Relaxed structures from a DFT study of Zn substituting for Al at the Σ5 (310)[001] symmetric tilt grain boundary in θ-CuAl2

They can include metastable forms and reference structures, such as a clean host or a free molecule. Learned potentials proposed many of the starting structures, and made any amorphous part.

A periodic cell (Al111Cu56Zn), relaxed in r2SCAN with the first 28 atoms held:
168
Lattice="9.5995 0 0 -2.3999 9.4891 0 0 0 26.7024" pbc="T T T"
Cu 1.197 1.057 0
Cu 3.603 1.057 0
Cu 5.996 1.057 0
Cu 8.403 1.057 0
Al 0 3.394 0
Al 4.8 3.394 0
Al 2.4 5.23 0
Al 7.2 5.23 0
Al 0 6.384 0
Al 4.8 6.384 0
Al 2.4 8.301 0
Al 7.2 8.301 0
Al 0 8.804 1.514
Al 4.8 8.804 1.514
Al 2.4 2.554 1.641
Al 7.2 2.554 1.641
Cu -1.173 4.744 1.987
Cu 1.174 4.744 1.987
Cu 3.627 4.744 1.987
Cu 5.973 4.744 1.987
Cu -1.173 4.744 24.716
Cu 1.174 4.744 24.716
Cu 3.627 4.744 24.716
Cu 5.973 4.744 24.716
Al 2.4 2.554 25.062
Al 7.2 2.554 25.062
Al 0 8.804 25.188
Al 4.8 8.804 25.188
Al 0 0.729 2.246
Al 4.8 0.728 2.245
Al 2.399 6.949 2.275
Al 7.199 6.949 2.275
Al -0.004 3.115 3.521
Al 4.795 3.115 3.52
Al -0.003 6.302 3.621
Al 4.797 6.301 3.62
Cu -1.199 8.562 3.792
Cu 1.192 8.563 3.792
Cu 3.601 8.562 3.791
Cu 5.992 8.563 3.792
Al 2.397 1.308 4.079
Al 7.198 1.308 4.08
Al 2.398 4.496 4.217
Al 7.197 4.497 4.218
Al 2.386 6.935 5.384
Al 7.187 6.935 5.384
Al -0.006 0.593 5.468
Al 4.793 0.593 5.467
Cu 1.193 2.831 5.737
Cu 3.591 2.828 5.736
Cu 5.993 2.83 5.735
Cu 8.39 2.829 5.739
Al -0.015 5.077 6.007
Al 4.785 5.075 6.007
Al -0.013 8.284 6.057
Al 4.786 8.286 6.055
Al 2.385 1.195 7.3
Al 7.18 1.197 7.301
Al 2.385 4.405 7.354
Al 7.181 4.405 7.357
Cu 1.176 6.649 7.625
Cu -1.221 6.652 7.625
Cu 3.578 6.655 7.618
Cu 5.977 6.654 7.62
Al 2.373 8.89 7.889
Al 7.179 8.889 7.889
Al -0.017 2.547 7.974
Al 4.783 2.548 7.974
Al 4.771 4.988 9.134
Al -0.029 4.984 9.151
Al -0.026 8.173 9.283
Al 4.769 8.18 9.267
Cu 1.183 0.917 9.562
Cu 3.573 0.925 9.565
Cu 5.973 0.924 9.566
Cu 8.364 0.918 9.563
Al 2.375 3.179 9.742
Al 7.167 3.179 9.744
Al 2.368 6.362 9.841
Al 7.178 6.367 9.843
Al -0.029 2.523 11.051
Al 4.769 2.541 11.129
Al 2.369 8.751 11.107
Al 7.17 8.759 11.11
Cu 3.535 4.736 11.341
Cu 6 4.74 11.342
Cu 1.187 4.729 11.394
Cu 8.348 4.729 11.393
Al -0.035 6.918 11.714
Al 4.774 6.941 11.699
Al 2.383 0.696 11.843
Al 7.159 0.695 11.844
Al 4.768 1.131 13.355
Al -0.027 1.18 13.355
Al 2.526 3.145 13.361
Al 7.005 3.146 13.354
Al -0.035 4.034 13.354
Zn 4.766 4.542 13.354
Al 2.347 6.091 13.351
Al 7.183 6.096 13.351
Cu -1.233 8.431 13.354
Cu 1.168 8.405 13.352
Cu 3.567 8.41 13.353
Cu 5.97 8.44 13.353
Al 2.381 0.693 14.865
Al 7.156 0.693 14.863
Al -0.036 6.918 14.991
Al 4.772 6.94 15.008
Cu 1.186 4.731 15.312
Cu 8.346 4.732 15.312
Cu 3.533 4.739 15.366
Cu 5.999 4.742 15.364
Al 4.767 2.543 15.578
Al 2.366 8.753 15.6
Al 7.166 8.762 15.598
Al -0.03 2.526 15.656
Al 2.365 6.361 16.867
Al 7.175 6.366 16.864
Al 2.371 3.179 16.965
Al 7.162 3.18 16.964
Cu 1.179 0.918 17.142
Cu 3.569 0.926 17.142
Cu 5.969 0.925 17.138
Cu 8.361 0.92 17.143
Al -0.025 8.175 17.423
Al 4.771 8.184 17.44
Al -0.032 4.985 17.555
Al 4.768 4.989 17.573
Al -0.018 2.549 18.73
Al 4.783 2.549 18.73
Al 2.368 8.89 18.817
Al 7.174 8.889 18.816
Cu 1.174 6.649 19.081
Cu -1.223 6.654 19.081
Cu 3.575 6.658 19.088
Cu 5.975 6.654 19.086
Al 2.386 4.406 19.349
Al 7.183 4.407 19.349
Al 2.382 1.196 19.405
Al 7.177 1.197 19.404
Al -0.013 8.285 20.647
Al 4.787 8.287 20.649
Al -0.019 5.076 20.698
Al 4.781 5.075 20.698
Cu 1.192 2.833 20.966
Cu 3.59 2.828 20.967
Cu 5.992 2.832 20.968
Cu 8.389 2.828 20.964
Al -0.004 0.593 21.235
Al 4.795 0.594 21.236
Al 2.385 6.935 21.322
Al 7.185 6.934 21.321
Al 2.398 4.497 22.485
Al 7.198 4.497 22.485
Al 2.394 1.307 22.623
Al 7.194 1.306 22.622
Cu -1.198 8.561 22.91
Cu 1.193 8.563 22.913
Cu 3.603 8.562 22.911
Cu 5.993 8.563 22.913
Al 0.001 6.302 23.081
Al 4.8 6.302 23.082
Al -0.004 3.118 23.181
Al 4.796 3.118 23.182
Al 2.399 6.948 24.428
Al 7.199 6.948 24.429
Al 0.002 0.727 24.456
Al 4.802 0.726 24.457

A periodic cell (Al111Cu56Zn), relaxed in r2SCAN with the first 28 atoms held:
168
Lattice="9.5995 0 0 -2.3999 9.4891 0 0 0 26.7024" pbc="T T T"
Cu 1.197 1.057 0
Cu 3.603 1.057 0
Cu 5.996 1.057 0
Cu 8.403 1.057 0
Al 0 3.394 0
Al 4.8 3.394 0
Al 2.4 5.23 0
Al 7.2 5.23 0
Al 0 6.384 0
Al 4.8 6.384 0
Al 2.4 8.301 0
Al 7.2 8.301 0
Al 0 8.804 1.514
Al 4.8 8.804 1.514
Al 2.4 2.554 1.641
Al 7.2 2.554 1.641
Cu -1.173 4.744 1.987
Cu 1.174 4.744 1.987
Cu 3.627 4.744 1.987
Cu 5.973 4.744 1.987
Cu -1.173 4.744 24.716
Cu 1.174 4.744 24.716
Cu 3.627 4.744 24.716
Cu 5.973 4.744 24.716
Al 2.4 2.554 25.062
Al 7.2 2.554 25.062
Al 0 8.804 25.188
Al 4.8 8.804 25.188
Al 0.001 0.729 2.246
Al 4.8 0.729 2.246
Al 2.399 6.947 2.275
Al 7.198 6.948 2.275
Al -0.004 3.115 3.52
Al 4.795 3.114 3.519
Al -0.003 6.301 3.62
Al 4.796 6.301 3.621
Cu -1.199 8.56 3.791
Cu 1.192 8.561 3.791
Cu 3.601 8.561 3.791
Cu 5.992 8.561 3.791
Al 2.397 1.307 4.078
Al 7.197 1.307 4.078
Al 2.397 4.495 4.216
Al 7.198 4.495 4.217
Al 2.387 6.934 5.383
Al 7.185 6.933 5.384
Al -0.006 0.593 5.464
Al 4.793 0.594 5.463
Cu 1.192 2.829 5.735
Cu 3.59 2.828 5.736
Cu 5.992 2.83 5.734
Cu 8.39 2.826 5.737
Al -0.015 5.075 6.003
Al 4.785 5.075 6.008
Al -0.013 8.283 6.054
Al 4.786 8.284 6.055
Al 2.384 1.195 7.299
Al 7.182 1.194 7.3
Al 2.383 4.408 7.348
Al 7.182 4.406 7.35
Cu -1.222 6.653 7.619
Cu 1.176 6.651 7.62
Cu 3.58 6.656 7.623
Cu 5.974 6.654 7.625
Al 2.38 8.889 7.885
Al 7.172 8.887 7.887
Al -0.019 2.541 7.972
Al 4.785 2.541 7.972
Al -0.028 4.981 9.137
Al 4.772 4.979 9.133
Al -0.027 8.172 9.278
Al 4.771 8.153 9.315
Cu 1.179 0.914 9.56
Cu 3.572 0.918 9.561
Cu 5.978 0.913 9.563
Cu 8.366 0.91 9.565
Al 2.373 3.176 9.729
Al 7.173 3.173 9.731
Al 2.367 6.362 9.836
Al 7.179 6.364 9.836
Al -0.027 2.529 11.061
Al 4.77 2.533 11.1
Al 2.373 8.748 11.109
Al 7.168 8.751 11.112
Cu 3.536 4.722 11.342
Cu 6.004 4.722 11.342
Cu 1.193 4.736 11.377
Cu 8.347 4.734 11.376
Al -0.03 6.925 11.714
Zn 4.778 6.919 11.737
Al 2.378 0.683 11.836
Al 7.167 0.681 11.842
Al 4.767 4.447 13.345
Al -0.025 1.187 13.351
Al 4.769 1.165 13.351
Al 2.444 3.115 13.356
Al 7.093 3.122 13.353
Al -0.031 4.147 13.354
Al 2.352 6.096 13.353
Al 7.182 6.098 13.354
Cu -1.233 8.428 13.351
Cu 1.173 8.416 13.35
Cu 3.566 8.435 13.361
Cu 5.974 8.451 13.363
Al 2.377 0.683 14.865
Al 7.165 0.693 14.865
Al -0.031 6.925 14.99
Al 4.77 6.943 14.987
Cu 1.191 4.738 15.33
Cu 8.344 4.739 15.328
Cu 3.537 4.742 15.353
Cu 5.997 4.745 15.353
Al -0.029 2.533 15.642
Al 4.768 2.544 15.597
Al 2.367 8.758 15.599
Al 7.169 8.761 15.598
Al 2.368 6.368 16.873
Al 7.176 6.369 16.872
Al 2.37 3.183 16.974
Al 7.166 3.182 16.97
Cu 1.178 0.922 17.142
Cu 3.569 0.928 17.141
Cu 5.974 0.925 17.138
Cu 8.364 0.923 17.144
Al -0.024 8.178 17.425
Al 4.774 8.18 17.433
Al -0.031 4.988 17.565
Al 4.77 4.992 17.573
Al -0.017 2.551 18.732
Al 4.783 2.553 18.729
Al 2.372 8.893 18.815
Al 7.174 8.892 18.817
Cu -1.221 6.658 19.087
Cu 1.176 6.653 19.087
Cu 3.578 6.66 19.09
Cu 5.976 6.655 19.088
Al 2.382 1.2 19.404
Al 7.18 1.2 19.404
Al 2.387 4.41 19.354
Al 7.186 4.409 19.352
Al -0.012 8.289 20.649
Al -0.017 5.077 20.7
Al 4.783 5.077 20.7
Al 4.789 8.289 20.65
Cu 1.193 2.833 20.968
Cu 3.591 2.829 20.967
Cu 5.993 2.833 20.968
Cu 8.39 2.828 20.965
Al -0.002 0.595 21.238
Al 4.796 0.596 21.238
Al 2.386 6.935 21.325
Al 7.187 6.935 21.324
Al 2.398 4.497 22.486
Al 7.199 4.497 22.485
Al 2.395 1.308 22.624
Al 7.195 1.308 22.623
Cu -1.197 8.563 22.911
Cu 1.194 8.564 22.914
Cu 3.603 8.563 22.912
Cu 5.994 8.564 22.914
Al 0.001 6.303 23.082
Al 4.8 6.303 23.083
Al -0.004 3.119 23.181
Al 4.797 3.118 23.182
Al 2.399 6.948 24.428
Al 7.199 6.948 24.429
Al 0.002 0.728 24.456
Al 4.801 0.729 24.456

A periodic cell (Al111Cu56Zn), relaxed in r2SCAN with the first 28 atoms held:
168
Lattice="9.5995 0 0 -2.3999 9.4891 0 0 0 26.7024" pbc="T T T"
Cu 1.197 1.057 0
Cu 3.603 1.057 0
Cu 5.996 1.057 0
Cu 8.403 1.057 0
Al 0 3.394 0
Al 4.8 3.394 0
Al 2.4 5.23 0
Al 7.2 5.23 0
Al 0 6.384 0
Al 4.8 6.384 0
Al 2.4 8.301 0
Al 7.2 8.301 0
Al 0 8.804 1.514
Al 4.8 8.804 1.514
Al 2.4 2.554 1.641
Al 7.2 2.554 1.641
Cu -1.173 4.744 1.987
Cu 1.174 4.744 1.987
Cu 3.627 4.744 1.987
Cu 5.973 4.744 1.987
Cu -1.173 4.744 24.716
Cu 1.174 4.744 24.716
Cu 3.627 4.744 24.716
Cu 5.973 4.744 24.716
Al 2.4 2.554 25.062
Al 7.2 2.554 25.062
Al 0 8.804 25.188
Al 4.8 8.804 25.188
Al 0.001 0.73 2.245
Al 4.8 0.729 2.245
Al 2.4 6.948 2.275
Al 7.199 6.948 2.275
Al -0.005 3.115 3.52
Al 4.796 3.114 3.519
Al -0.003 6.302 3.618
Al 4.797 6.303 3.619
Cu -1.199 8.562 3.791
Cu 1.192 8.563 3.791
Cu 3.601 8.563 3.791
Cu 5.992 8.563 3.791
Al 2.398 1.309 4.078
Al 7.198 1.309 4.079
Al 2.397 4.496 4.216
Al 7.197 4.497 4.216
Al 2.387 6.936 5.382
Al 7.186 6.936 5.382
Al -0.007 0.596 5.463
Al 4.794 0.594 5.466
Cu 1.192 2.831 5.734
Cu 3.591 2.829 5.736
Cu 5.993 2.832 5.734
Cu 8.389 2.83 5.736
Al -0.015 5.077 6.004
Al 4.785 5.078 6.004
Al -0.013 8.286 6.054
Al 4.787 8.286 6.054
Al 2.381 1.198 7.3
Al 7.183 1.196 7.298
Al 2.383 4.408 7.349
Al 7.183 4.41 7.35
Cu -1.221 6.658 7.618
Cu 1.177 6.654 7.62
Cu 3.578 6.655 7.62
Cu 5.975 6.655 7.621
Al 2.376 8.888 7.889
Al 7.175 8.891 7.886
Al -0.017 2.544 7.972
Al 4.783 2.546 7.971
Al -0.031 4.986 9.129
Al 4.774 4.987 9.135
Al -0.027 8.168 9.284
Al 4.77 8.171 9.288
Cu 1.177 0.915 9.565
Cu 3.568 0.916 9.562
Cu 5.979 0.921 9.558
Cu 8.369 0.921 9.562
Al 2.372 3.17 9.727
Al 7.172 3.181 9.734
Al 2.376 6.366 9.839
Al 7.171 6.371 9.835
Al -0.033 2.532 11.098
Al 4.774 2.532 11.071
Al 2.369 8.763 11.115
Al 7.169 8.753 11.11
Cu 1.195 4.722 11.337
Cu 3.545 4.718 11.352
Cu 5.993 4.744 11.37
Cu 8.339 4.74 11.356
Al -0.001 6.93 11.73
Al 4.739 6.922 11.732
Al 2.366 0.705 11.844
Al 7.175 0.69 11.836
Al -0.035 1.171 13.354
Al 4.774 1.202 13.355
Al 2.331 3.148 13.357
Al 7.21 3.121 13.357
Al 4.762 4.228 13.354
Al -0.022 4.388 13.354
Zn 2.374 6.109 13.354
Al 7.156 6.098 13.352
Cu -1.234 8.426 13.353
Cu 5.969 8.42 13.352
Cu 1.169 8.467 13.353
Cu 3.565 8.457 13.353
Al 2.364 0.702 14.863
Al 7.173 0.687 14.871
Al -0.003 6.929 14.977
Al 4.737 6.921 14.973
Cu 5.991 4.745 15.338
Cu 1.193 4.722 15.372
Cu 3.542 4.721 15.354
Cu 8.336 4.742 15.35
Al -0.036 2.535 15.609
Al 4.771 2.535 15.637
Al 2.365 8.764 15.593
Al 7.165 8.755 15.596
Al 2.372 6.364 16.869
Al 7.168 6.369 16.872
Al 2.366 3.17 16.981
Al 7.166 3.18 16.974
Cu 1.173 0.915 17.139
Cu 3.564 0.917 17.144
Cu 5.975 0.92 17.145
Cu 8.365 0.921 17.144
Al -0.026 8.17 17.423
Al 4.771 8.172 17.418
Al -0.035 4.986 17.578
Al 4.77 4.986 17.572
Al -0.019 2.544 18.732
Al 4.781 2.546 18.733
Al 2.372 8.888 18.816
Al 7.17 8.891 18.82
Cu -1.223 6.659 19.088
Cu 1.174 6.652 19.087
Cu 3.576 6.657 19.086
Cu 5.973 6.654 19.085
Al 2.378 1.198 19.404
Al 7.18 1.195 19.408
Al 2.384 4.409 19.357
Al 7.184 4.411 19.355
Al -0.013 8.287 20.649
Al -0.019 5.076 20.701
Al 4.78 5.077 20.701
Al 4.787 8.286 20.65
Cu 1.191 2.832 20.969
Cu 3.589 2.827 20.968
Cu 5.992 2.833 20.969
Cu 8.388 2.828 20.967
Al -0.005 0.596 21.24
Al 4.796 0.594 21.237
Al 2.385 6.934 21.323
Al 7.184 6.934 21.323
Al 2.398 4.495 22.486
Al 7.197 4.497 22.486
Al 2.393 1.307 22.625
Al 7.193 1.307 22.624
Cu -1.198 8.562 22.912
Cu 1.193 8.563 22.914
Cu 3.602 8.561 22.912
Cu 5.993 8.563 22.915
Al 0 6.303 23.084
Al 4.801 6.303 23.082
Al -0.004 3.117 23.183
Al 4.796 3.117 23.183
Al 2.399 6.947 24.428
Al 7.198 6.948 24.429
Al 0.002 0.727 24.457
Al 4.802 0.727 24.457

A slab (Al111Cu56Zn), relaxed in r2SCAN with the first 28 atoms held:
168
Lattice="9.5995 0 0 -2.3999 9.4891 0 0 0 38.23" pbc="T T F"
Cu -1.171 4.779 16.171
Cu 1.175 4.779 16.171
Cu 3.628 4.779 16.171
Cu 5.974 4.779 16.171
Al 2.402 2.585 16.505
Al 7.201 2.585 16.505
Al 0.002 8.845 16.641
Al 4.801 8.845 16.641
Al 0.002 6.408 18.136
Al 4.801 6.408 18.136
Cu 1.198 1.093 18.152
Cu 3.605 1.093 18.152
Cu 5.998 1.093 18.152
Cu 8.405 1.093 18.152
Al 0.002 3.423 18.158
Al 4.801 3.423 18.158
Al 2.402 5.254 18.166
Al 7.201 5.254 18.166
Al 2.402 8.339 18.163
Al 7.201 8.339 18.163
Al 0.002 8.835 19.67
Al 4.801 8.835 19.67
Al 2.402 2.576 19.808
Al 7.201 2.576 19.808
Cu -1.171 4.767 20.154
Cu 1.176 4.767 20.154
Cu 3.628 4.767 20.154
Cu 5.975 4.767 20.154
Al 2.412 0.143 6.519
Al 7.211 0.142 6.519
Al 0.01 6.917 6.59
Al 4.81 6.917 6.59
Cu -1.178 4.749 6.792
Cu 1.202 4.75 6.789
Cu 3.622 4.749 6.792
Cu 6.002 4.75 6.789
Al 2.413 8.763 7.14
Al 7.213 8.763 7.14
Al 0.011 2.617 7.183
Al 4.811 2.617 7.184
Al 2.409 3.215 8.347
Al 7.209 3.215 8.347
Al 2.413 6.342 8.287
Al 7.213 6.342 8.287
Cu 1.214 0.979 8.629
Cu 3.605 0.979 8.628
Cu 6.014 0.979 8.629
Cu 8.404 0.979 8.628
Al 0.017 5.065 9.021
Al 4.816 5.065 9.021
Al 0.011 8.248 8.977
Al 4.811 8.248 8.977
Al 0.004 2.604 10.167
Al 4.804 2.604 10.167
Al 2.411 8.93 10.276
Al 7.21 8.93 10.276
Cu -1.19 6.697 10.547
Cu 1.217 6.698 10.547
Cu 3.61 6.697 10.547
Cu 6.016 6.698 10.548
Al 2.412 4.451 10.759
Al 7.211 4.451 10.758
Al 2.406 1.226 10.881
Al 7.206 1.225 10.881
Al 0.007 5.128 12.143
Al 4.807 5.128 12.143
Al 0.008 8.323 12.115
Al 4.808 8.323 12.115
Cu 1.206 2.886 12.4
Cu 3.602 2.886 12.403
Cu 6.005 2.886 12.4
Cu 8.402 2.886 12.403
Al 0.004 0.638 12.689
Al 4.804 0.638 12.689
Al 2.412 6.974 12.778
Al 7.211 6.974 12.778
Al 2.4 4.54 13.942
Al 7.2 4.54 13.943
Al 2.403 1.351 14.064
Al 7.202 1.351 14.064
Cu -1.193 8.602 14.369
Cu 1.201 8.6 14.368
Cu 3.606 8.602 14.369
Cu 6.001 8.6 14.368
Al 0.003 6.339 14.54
Al 4.802 6.339 14.54
Al 0.002 3.156 14.627
Al 4.802 3.156 14.627
Al 0 0.771 15.909
Al 4.799 0.771 15.908
Al 2.402 6.984 15.892
Al 7.201 6.984 15.893
Al 0.002 0.748 20.407
Al 4.801 0.749 20.407
Al 2.401 6.972 20.433
Al 7.2 6.972 20.434
Al 0.005 3.139 21.677
Al 4.805 3.14 21.679
Al 0.002 6.32 21.791
Al 4.801 6.32 21.79
Cu -1.193 8.581 21.956
Cu 1.199 8.58 21.956
Cu 3.607 8.58 21.953
Cu 6 8.581 21.959
Al 2.404 1.328 22.243
Al 7.204 1.328 22.244
Al 2.402 4.53 22.382
Al 7.201 4.531 22.383
Al 0.006 0.617 23.631
Al 4.805 0.616 23.625
Al 2.409 6.955 23.565
Al 7.209 6.953 23.567
Cu 1.207 2.859 23.894
Cu 3.605 2.862 23.895
Cu 6.007 2.86 23.897
Cu 8.404 2.862 23.893
Al 0.006 5.108 24.181
Al 4.806 5.108 24.181
Al 0.006 8.294 24.217
Al 4.803 8.295 24.216
Al 2.408 1.217 25.431
Al 7.21 1.217 25.43
Al 2.406 4.423 25.538
Al 7.209 4.426 25.538
Cu -1.189 6.674 25.814
Cu 1.209 6.669 25.809
Cu 3.611 6.67 25.812
Cu 6.008 6.674 25.81
Al 2.408 8.908 26.043
Al 0.008 2.607 26.126
Al 4.808 2.606 26.129
Al 7.208 8.914 26.056
Al 0.01 5.015 27.346
Al 4.811 5.018 27.351
Al 0.013 8.225 27.454
Al 4.811 8.228 27.452
Cu 1.215 0.981 27.674
Cu 3.604 0.97 27.655
Cu 6.014 0.971 27.655
Cu 8.403 0.983 27.672
Al 2.409 3.212 27.951
Al 7.202 3.213 27.951
Al 2.406 6.377 28.05
Al 7.207 6.374 28.048
Al 0.006 2.528 29.248
Al 4.804 2.514 29.235
Al 2.411 8.846 29.185
Al 7.21 8.842 29.183
Cu -1.189 4.744 29.597
Cu 1.203 4.744 29.594
Cu 3.613 4.754 29.594
Cu 6.001 4.752 29.595
Al 2.425 0.662 29.933
Al 7.191 0.662 29.932
Al 0.008 6.983 29.864
Al 4.803 6.985 29.863
Al 2.406 6.399 31.021
Al 7.205 6.408 31.012
Al 2.45 3.083 31.136
Al 7.173 3.08 31.136
Cu -1.2 8.537 31.408
Cu 1.218 8.532 31.415
Cu 3.594 8.535 31.415
Cu 6.013 8.538 31.405
Al 0.005 1.203 31.63
Al 4.804 1.222 31.655
Zn 4.812 3.834 31.678
Al 0.013 3.898 31.703

A slab (Al111Cu56Zn), relaxed in r2SCAN with the first 28 atoms held:
168
Lattice="9.5995 0 0 -2.3999 9.4891 0 0 0 38.23" pbc="T T F"
Cu -1.171 4.779 16.171
Cu 1.175 4.779 16.171
Cu 3.628 4.779 16.171
Cu 5.974 4.779 16.171
Al 2.402 2.585 16.505
Al 7.201 2.585 16.505
Al 0.002 8.845 16.641
Al 4.801 8.845 16.641
Al 0.002 6.408 18.136
Al 4.801 6.408 18.136
Cu 1.198 1.093 18.152
Cu 3.605 1.093 18.152
Cu 5.998 1.093 18.152
Cu 8.405 1.093 18.152
Al 0.002 3.423 18.158
Al 4.801 3.423 18.158
Al 2.402 5.254 18.166
Al 7.201 5.254 18.166
Al 2.402 8.339 18.163
Al 7.201 8.339 18.163
Al 0.002 8.835 19.67
Al 4.801 8.835 19.67
Al 2.402 2.576 19.808
Al 7.201 2.576 19.808
Cu -1.171 4.767 20.154
Cu 1.176 4.767 20.154
Cu 3.628 4.767 20.154
Cu 5.975 4.767 20.154
Al 2.412 0.143 6.518
Al 7.211 0.142 6.518
Al 0.009 6.917 6.59
Al 4.81 6.917 6.589
Cu -1.178 4.749 6.791
Cu 1.202 4.75 6.788
Cu 3.622 4.749 6.79
Cu 6.002 4.749 6.788
Al 2.413 8.763 7.14
Al 7.213 8.762 7.14
Al 0.011 2.618 7.183
Al 4.811 2.617 7.182
Al 2.409 3.215 8.347
Al 7.208 3.215 8.347
Al 2.413 6.342 8.287
Al 7.213 6.342 8.286
Cu 1.214 0.98 8.628
Cu 3.604 0.979 8.628
Cu 6.014 0.979 8.628
Cu 8.404 0.979 8.627
Al 0.017 5.066 9.021
Al 4.816 5.066 9.021
Al 0.011 8.248 8.976
Al 4.811 8.248 8.976
Al 0.004 2.604 10.166
Al 4.804 2.605 10.166
Al 2.411 8.931 10.276
Al 7.21 8.931 10.276
Cu -1.19 6.697 10.546
Cu 1.217 6.698 10.547
Cu 3.61 6.697 10.547
Cu 6.017 6.698 10.547
Al 2.412 4.451 10.758
Al 7.212 4.451 10.758
Al 2.406 1.225 10.88
Al 7.206 1.225 10.88
Al 0.007 5.128 12.143
Al 4.807 5.128 12.143
Al 0.008 8.324 12.115
Al 4.808 8.324 12.115
Cu 1.206 2.886 12.399
Cu 3.602 2.886 12.403
Cu 6.005 2.886 12.4
Cu 8.402 2.886 12.403
Al 0.004 0.638 12.688
Al 4.804 0.638 12.689
Al 2.412 6.974 12.778
Al 7.212 6.975 12.778
Al 2.399 4.54 13.942
Al 7.2 4.54 13.942
Al 2.402 1.351 14.064
Al 7.203 1.35 14.064
Cu -1.193 8.602 14.369
Cu 1.201 8.6 14.368
Cu 3.606 8.602 14.37
Cu 6.001 8.6 14.368
Al 0.002 6.339 14.54
Al 4.802 6.339 14.54
Al 0.003 3.156 14.627
Al 4.803 3.156 14.627
Al -0.001 0.77 15.908
Al 4.799 0.772 15.908
Al 2.402 6.984 15.893
Al 7.201 6.984 15.893
Al 0.001 0.749 20.406
Al 4.801 0.749 20.407
Al 2.401 6.973 20.435
Al 7.201 6.972 20.433
Al 0.007 3.139 21.677
Al 4.805 3.14 21.68
Al 0.002 6.323 21.789
Al 4.801 6.322 21.788
Cu -1.193 8.583 21.953
Cu 1.2 8.584 21.961
Cu 3.606 8.584 21.958
Cu 6 8.582 21.956
Al 2.406 1.329 22.247
Al 7.203 1.328 22.245
Al 2.403 4.532 22.381
Al 7.201 4.532 22.382
Al 0.006 0.619 23.627
Al 4.806 0.617 23.639
Al 2.41 6.955 23.564
Al 7.208 6.956 23.563
Cu 1.208 2.862 23.895
Cu 3.605 2.865 23.898
Cu 6.008 2.86 23.898
Cu 8.405 2.862 23.89
Al 0.007 5.109 24.183
Al 4.807 5.111 24.178
Al 0.004 8.3 24.217
Al 4.805 8.301 24.217
Al 2.412 1.221 25.437
Al 7.208 1.221 25.438
Al 2.407 4.43 25.535
Al 7.209 4.429 25.532
Cu -1.188 6.678 25.81
Cu 1.209 6.679 25.808
Cu 3.611 6.678 25.811
Cu 6.009 6.677 25.805
Al 7.21 8.917 26.048
Al 0.007 2.607 26.121
Al 4.809 2.602 26.131
Al 2.409 8.918 26.063
Al 0.01 5.02 27.34
Al 4.813 5.018 27.335
Al 4.819 8.234 27.449
Al 0.009 8.231 27.454
Cu 1.215 0.981 27.664
Cu 3.607 0.98 27.689
Cu 6.014 0.983 27.691
Cu 8.406 0.984 27.664
Al 2.405 3.215 27.938
Al 7.211 3.217 27.938
Al 2.406 6.375 28.047
Al 7.209 6.378 28.042
Al 0.008 2.523 29.244
Al 2.414 8.83 29.19
Al 7.211 8.838 29.178
Al 4.808 2.547 29.25
Cu -1.187 4.747 29.588
Cu 1.205 4.744 29.587
Cu 3.615 4.756 29.577
Cu 6.004 4.756 29.576
Al 2.404 0.634 29.931
Al 7.215 0.642 29.933
Al 0.012 6.977 29.862
Al 4.804 6.986 29.858
Al 7.203 6.384 31.032
Al 2.428 3.061 31.093
Al 7.2 3.067 31.1
Al 2.412 6.373 31.05
Cu -1.201 8.519 31.409
Cu 1.223 8.518 31.409
Cu 3.594 8.524 31.408
Cu 6.017 8.522 31.407
Al 0.008 1.195 31.626
Zn 4.799 1.226 31.595
Al 0.017 3.909 31.7
Al 4.813 3.94 31.716
